Task: estimate the r²SCAN shifted to the HSE06 gap result for LiSiBS4 (I-4, No. 82).
Answer: refractive index for 589 nm light polarised normal to the c axis 2.33 and refractive index n_c at 589 nm 2.31

Task: estimate the r²SCAN+rVV10 shifted to the HSE06 gap result for Cs2GdYTe4 (P-3m1, No. 164).
Answer: refractive index for 589 nm light polarised normal to the c axis 2.86 and refractive index n_c at 589 nm 2.64

Task: estimate the r²SCAN shifted to the HSE06 gap result for Na5NpS5 (C2/m, No. 12).
Answer: refractive index n at 24° from [100] (λ = 589 nm) 2.67, refractive index at 589 nm in a direction 19° from the b axis 2.72 and refractive index (589 nm, 39° from c) 2.88

Q: What does r²SCAN shifted to the HSE06 gap give for CuCrTiS4 (Pnma, No. 62)?
A: The refractive index at 589 nm for light polarized along a is 3.68, the index of refraction for b-polarized light (589 nm) is 3.44 and the refractive index n_c at 589 nm is 3.65.

Task: estimate the r²SCAN+rVV10 shifted to the HSE06 gap result for NH4CuPO4·H2O (P21/c).
Answer: refractive index (589 nm, 27° from c) 1.61, refractive index n at 32° from [100] (λ = 589 nm) 1.65 and index of refraction for b-polarized light (589 nm) 1.65

Q: What does r²SCAN+rVV10 shifted to the HSE06 gap give for Rb2CoPt2Se4 (C2/m, No. 12)?
A: The refractive index at 589 nm in a direction 10° from the b axis is 2.77, the refractive index (589 nm, 56° from c) is 3.08 and the refractive index n at 26° from [100] (λ = 589 nm) is 3.31.

Task: estimate the r²SCAN+rVV10 shifted to the HSE06 gap result for lithium tetrachloroiodate (LiICl4) (P21/c, No. 14).
Answer: index of refraction for b-polarized light (589 nm) 1.97, refractive index n for 589 nm light polarised almost normal to the a–b plane 2.29 and refractive index n at 4° from [100] (λ = 589 nm) 2.61

Task: estimate the r²SCAN shifted to the HSE06 gap result for Cs2Hf2O5 (C2/m, No. 12).
Answer: index of refraction for b-polarized light (589 nm) 1.78, refractive index (589 nm, nearly ⊥ bc plane) 1.80 and refractive index (589 nm, 3° from c) 1.89

Q: What does r²SCAN shifted to the HSE06 gap give for Th3AmO8 (R-3m, No. 166)?
A: The refractive index for 589 nm light polarised normal to the c axis is 2.13 and the refractive index n_c at 589 nm is 2.16.

Task: estimate the r²SCAN shifted to the HSE06 gap result for KLi2TlF6 (R3).
Answer: refractive index for 589 nm light polarised normal to the c axis 1.56 and refractive index n_c at 589 nm 1.53

Q: What does r²SCAN+rVV10 shifted to the HSE06 gap give for Ag2HfTe3 (P21/m, No. 11)?
A: The index of refraction for b-polarized light (589 nm) is 3.55, the refractive index (589 nm, 22° from c) is 3.56 and the refractive index n at 32° from [100] (λ = 589 nm) is 4.52.

Task: estimate the r²SCAN+rVV10 shifted to the HSE06 gap result for K2PtCl3F (Amm2).
Answer: refractive index at 589 nm for light polarized along a 1.69, index of refraction for b-polarized light (589 nm) 1.86 and refractive index n_c at 589 nm 1.77

Q: What does r²SCAN shifted to the HSE06 gap give for K3PaSn2O6 (P-3m1, No. 164)?
A: The refractive index for 589 nm light polarised normal to the c axis is 2.09 and the refractive index n_c at 589 nm is 1.96.

Task: estimate the r²SCAN shifted to the HSE06 gap result for trimagnesium diphosphide (Mg3P2) (R-3c, No. 167).
Answer: refractive index for 589 nm light polarised normal to the c axis 3.00 and refractive index n_c at 589 nm 3.04

Q: What does r²SCAN shifted to the HSE06 gap with spin–orbit coupling give for NaPbCl3 (Cmcm)?
A: The refractive index at 589 nm for light polarized along a is 2.03, the index of refraction for b-polarized light (589 nm) is 2.05 and the refractive index n_c at 589 nm is 2.02.

Task: estimate the r²SCAN shifted to the HSE06 gap result for Li2CaZrSe4 (P2/m, No. 10).
Answer: refractive index n at 49° from [100] (λ = 589 nm) 2.79, index of refraction for b-polarized light (589 nm) 2.94 and refractive index (589 nm, 30° from c) 3.15

Task: estimate the r²SCAN+U shifted to the HSE06 gap result for NiInGaO4 (Imma, No. 74).
Answer: refractive index at 589 nm for light polarized along a 2.00, index of refraction for b-polarized light (589 nm) 2.03 and refractive index n_c at 589 nm 2.01

Q: What does r²SCAN+rVV10 shifted to the HSE06 gap give for Ca3ZnP (Pnma, No. 62)?
A: The refractive index at 589 nm for light polarized along a is 1.21, the index of refraction for b-polarized light (589 nm) is 1.67 and the refractive index n_c at 589 nm is 2.43.

Task: estimate the r²SCAN shifted to the HSE06 gap result for magnesium dititanate (MgTi2O5) (C2/c, No. 15).
Answer: index of refraction for b-polarized light (589 nm) 2.20, refractive index n for 589 nm light polarised almost normal to the a–b plane 2.22 and refractive index n at 10° from [100] (λ = 589 nm) 2.31
Experiment gives MgTi2O5 (Cmcm) a refractive index of 2.23 (at 589 nm, greatest principal value).

Q: What does r²SCAN shifted to the HSE06 gap with spin–orbit coupling give for BiInS3 (Pnma, No. 62)?
A: The refractive index at 589 nm for light polarized along a is 3.41, the index of refraction for b-polarized light (589 nm) is 3.65 and the refractive index n_c at 589 nm is 3.86.

Task: estimate the r²SCAN+rVV10 shifted to the HSE06 gap result for Na4Au2BiSb (Amm2, No. 38).
Answer: refractive index at 589 nm for light polarized along a 2.94, index of refraction for b-polarized light (589 nm) 3.46 and refractive index n_c at 589 nm 4.61

Q: What does r²SCAN+U shifted to the HSE06 gap give for TlAlVF6 (Imma, No. 74)?
A: The refractive index at 589 nm for light polarized along a is 1.62, the index of refraction for b-polarized light (589 nm) is 1.62 and the refractive index n_c at 589 nm is 1.63.

Task: estimate the r²SCAN+rVV10 shifted to the HSE06 gap result for C13H11N (P21, No. 4).
Answer: refractive index n at 28° from [100] (λ = 589 nm) 1.70, index of refraction for b-polarized light (589 nm) 1.95 and refractive index (589 nm, 44° from c) 2.18

Q: What does r²SCAN+rVV10 shifted to the HSE06 gap give for Ba2AgP (R3m, No. 160)?
A: The refractive index for 589 nm light polarised normal to the c axis is 3.36 and the refractive index n_c at 589 nm is 4.22.

Task: estimate the r²SCAN shifted to the HSE06 gap result for NaH2PO4·2H2O (P212121, No. 19).
Answer: refractive index at 589 nm for light polarized along a 1.46, index of refraction for b-polarized light (589 nm) 1.48 and refractive index n_c at 589 nm 1.50
Measurements on it find a refractive index of 1.4629 (orthorhombic, single listed value) and a refractive index of 1.4629 (single value).

Task: estimate the r²SCAN+rVV10 shifted to the HSE06 gap result for C8H8Br2O6 (P21/c).
Answer: refractive index n for 589 nm light polarised almost normal to the a–b plane 1.59, index of refraction for b-polarized light (589 nm) 1.96 and refractive index n at 7° from [100] (λ = 589 nm) 1.98

Task: estimate the r²SCAN+U+rVV10 shifted to the HSE06 gap result for Cs2WBr2F4 (I4/mmm).
Answer: refractive index for 589 nm light polarised normal to the c axis 1.72 and refractive index n_c at 589 nm 1.90

Task: estimate the r²SCAN+U shifted to the HSE06 gap result for 2H-caesium nickel fluoride.
Answer: refractive index for 589 nm light polarised normal to the c axis 1.53 and refractive index n_c at 589 nm 1.55
In experiments on CsNiF3 (P63/mmc), the refractive index is 1.4784 (at 589 nm, middle principal value).

Task: estimate the r²SCAN shifted to the HSE06 gap result for MgSn(CO3)2 (R-3).
Answer: refractive index for 589 nm light polarised normal to the c axis 2.01 and refractive index n_c at 589 nm 1.78

Q: What does r²SCAN shifted to the HSE06 gap give for KMg3Pd(AsO4)3 (C2/c, No. 15)?
A: The refractive index (589 nm, 6° from c) is 1.74, the refractive index (589 nm, nearly ⊥ bc plane) is 1.78 and the index of refraction for b-polarized light (589 nm) is 1.85.

Q: What does r²SCAN shifted to the HSE06 gap give for BaAg2F8 (I-4, No. 82)?
A: The refractive index for 589 nm light polarised normal to the c axis is 1.85 and the refractive index n_c at 589 nm is 1.59.

Task: estimate the r²SCAN+U+rVV10 shifted to the HSE06 gap result for TlAgFeCl5 (C2/c, No. 15).
Answer: refractive index (589 nm, 8° from c) 1.59, refractive index n at 30° from [100] (λ = 589 nm) 2.34 and refractive index n for 589 nm light polarised nearly perpendicular to (010) 2.46